Computed values

## Ca$_{2}$GaNbO$_{6}$ (I4/m)
HSE results
crystallographic density D$_{x}$: 4.879 g/cm3
nearest-neighbor distance averaged over all atoms: 2.057 Å
cell parameter a: 5.428 Å
c: 7.826 Å
⟨d⟩ from the Ca site to its 12 NNs: 2.745 Å

## NaLi$_{2}$AcBi$_{2}$ (P$\bar{3}$m1)
GGA-PBEsol results
crystallographic density D$_{x}$: 7.115 g/cm3
nearest-neighbor distance averaged over all atoms: 3.007 Å
cell parameter a: 4.845 Å
c: 7.827 Å
⟨d⟩ from the Bi site to its 10 NNs: 3.226 Å

## Ag$_{3}$VSe$_{4}$ (Ima2)
GGA-PBEsol results
crystallographic density D$_{x}$: 6.227 g/cm3
nearest-neighbor distance averaged over all atoms: 2.446 Å
cell parameter a: 7.937 Å
b lattice parameter: 8.103 Å
c: 11.45 Å

## Sc3Pb7 (Cmmm)
GGA-PBEsol results
crystallographic density D$_{x}$: 10.23 g/cm3
nearest-neighbor distance averaged over all atoms: 3.149 Å
cell parameter a: 4.503 Å
b lattice parameter: 26.01 Å
c: 4.392 Å
⟨d⟩ from the Sc site to its 12 NNs: 3.329 Å

## MgLi2SiS2Se2 (Pm), Pm order with 50% unlike pairs
GGA-PBEsol results
crystallographic density D$_{x}$: 2.779 g/cm3
nearest-neighbor distance averaged over all atoms: 2.289 Å
cell parameter a: 6.861 Å
b lattice parameter: 7.814 Å
c: 6.868 Å
β angle of the conventional unit cell: 110.6 degrees

## Li2MgSiTe4 (I-4)
GGA-PBEsol results
crystallographic density D$_{x}$: 3.970 g/cm3
nearest-neighbor distance averaged over all atoms: 2.613 Å
cell parameter a: 6.391 Å
c: 11.81 Å
⟨d⟩ from the Si site to its 4 NNs: 2.522 Å

## Ti5ZnGe2 (I4/mmm)
r²SCAN results
crystallographic density D$_{x}$: 5.891 g/cm3
nearest-neighbor distance averaged over all atoms: 2.782 Å
cell parameter a: 3.977 Å
c: 16.04 Å
⟨d⟩ from the Ge site to its 12 NNs: 2.795 Å

## ZnGa$_{2}$AsPO$_{7}$ (R3)
HSE results
crystallographic density D$_{x}$: 4.298 g/cm3
nearest-neighbor distance averaged over all atoms: 1.759 Å
cell parameter a: 4.990 Å
c: 22.73 Å
⟨d⟩ from the Zn site to its 6 NNs: 2.227 Å

## MgZn$_{4}$SeTe$_{4}$ (R3m)
r²SCAN results
crystallographic density D$_{x}$: 5.125 g/cm3
nearest-neighbor distance averaged over all atoms: 2.606 Å
cell parameter a: 4.304 Å
c: 53.03 Å
⟨d⟩ from the Zn site to its 4 NNs: 2.619 Å

## TiSn$_{3}$S$_{4}$Se$_{4}$ (Pm)
r²SCAN+rVV10 results
crystallographic density D$_{x}$: 4.867 g/cm3
nearest-neighbor distance averaged over all atoms: 2.572 Å
cell parameter a: 6.451 Å
b lattice parameter: 3.682 Å
c: 12.18 Å
β angle of the conventional unit cell: 90.37 degrees

## LiTlTe$_{2}$ (I$\bar{4}$2d)
GGA-PBEsol results
crystallographic density D$_{x}$: 5.808 g/cm3
nearest-neighbor distance averaged over all atoms: 2.759 Å
cell parameter a: 6.436 Å
c: 12.88 Å
⟨d⟩ from the Li site to its 4 NNs: 2.729 Å

## molybdenum disulphide (P6$_{3}$mc)
r²SCAN+rVV10 results
crystallographic density D$_{x}$: 4.976 g/cm3
nearest-neighbor distance averaged over all atoms: 2.419 Å
cell parameter a: 3.207 Å
c: 11.99 Å
⟨d⟩ from the Mo site to its 6 NNs: 2.419 Å
experiment: MoS2 (hexagonal, P63/mmc): density 5060 kg/m³, or 5.06 g/cm³ (298 K)

## Ir$_{2}$Co$_{2}$PdAl$_{5}$ (C2/m)
GGA-PBEsol results
crystallographic density D$_{x}$: 9.606 g/cm3
nearest-neighbor distance averaged over all atoms: 2.511 Å
cell parameter a: 12.47 Å
b lattice parameter: 4.178 Å
c: 5.127 Å
β angle of the conventional unit cell: 105.8 degrees

## BeFeSi (I4mm)
r²SCAN results
crystallographic density D$_{x}$: 5.392 g/cm3
nearest-neighbor distance averaged over all atoms: 2.301 Å
cell parameter a: 2.795 Å
c: 7.326 Å
⟨d⟩ from the Fe site to its 10 NNs: 2.341 Å
experiment: BeFeSi (Γ): density 5.13 g/cm³

## AsS$_{2}$ (Pa$\bar{3}$)
rev-vdW-DF2 results
crystallographic density D$_{x}$: 3.940 g/cm3
nearest-neighbor distance averaged over all atoms: 2.534 Å
cell parameter a: 6.166 Å
shortest distance between arsenic and a neighbouring atom: 2.534 Å

## YVO3 (Pm-3m)
GGA-PBEsol results
crystallographic density D$_{x}$: 5.821 g/cm3
nearest-neighbor distance averaged over all atoms: 2.041 Å
cell parameter a: 3.770 Å
⟨d⟩ from the Y site to its 12 NNs: 2.666 Å